Computed values

optB88-vdW predicts that the (001) surface of K2Pd3Te4 (space group Fmmm) (20.2 Å film) has an EA of 3.47 eV.
vdW-DF-cx gives a sheet of ordered In₀.₇₅Ga₀.₂₅Te₀.₇₅Se₀.₂₅ (remark: doubtful) an EA of 4.57 eV.
HISS predicts that a (311) slab of cubic calcium difluoride (CaF₂) (space group Fm-3m) (16.3-Å-thick slab) has an EA of 1.10 eV.
HSE gives a (11-20) slab of trigonal rubidium hexafluorohafnate(IV) (Rb₂HfF₆) (space group P-3m1) (6.1-Å-thick slab) an EA of 1.51 eV.
r²SCAN predicts that a (001) slab of cubic hafnium disulphide (HfS₂) (space group Fd-3m) (12.8-Å-thick slab) has an EA of 5.10 eV.
SCAN predicts that a (010) slab of monoclinic Bi₂Te₂Se (space group P2₁/m) (10.8-Å-thick slab) (remark: doubtful: the cell's symmetry or starting geometry may have kept it from a lower structure) has an EA of 4.97 eV.
MS2 predicts that the (010) surface of RbBeCl3 (space group Cmc21) (6.9 Å film) has an EA of 1.04 eV.
r2SCAN+D3(BJ) predicts that a sheet of monoclinic Hf₃S₄SeTe (space group Cm) (2-layer) (remark: doubtful) has an EA of 4.96 eV.
PBEsol+D3(BJ) predicts that a (100) slab of orthorhombic Ca₂MgSe₃ (calcium magnesium selenide) (space group Immm) (8.1-Å-thick slab) has an EA of 3.23 eV.
r2SCAN+D3(BJ) predicts that a sheet of HgTeCl (space group P-1) (1 layer) has an EA of 4.01 eV.
HSE06+D3 predicts that a sheet of Zr2Se3Te (space group Cc) (2 layers) has an EA of 4.99 eV.
HLE17 predicts that a (110) slab of monoclinic Rb₂CaBr₄ (rubidium calcium bromide) (space group C2/m) (8.2-Å-thick slab) has an EA of 2.35 eV.
HISS+SOC predicts that the (11-20) surface of MgPb4S2Se3 (space group R3m) (6.2 Å film) (remark: doubtful: the cells may differ in a second way, such as a distortion that only some of them made, so their differences needn't come from the stated change) has an EA of 4.23 eV.
HSE predicts that a (010) film of CaInBr3 (about 14 Å thick, with Ag for the outermost In) has an EA of 2.83 eV.
r2SCAN+D3(BJ)-ATM gives a sheet of NbSe2Cl2 (space group P-1) (2 layers) an EA of 4.14 eV.
When MgO (Fm-3m) is measured, the electron affinity is 1 eV. vdW-DF predicts that a (11-20) slab of hexagonal magnesia (MgO) (space group P6₃mc) (4.9-Å-thick slab) has an EA of 2.45 eV.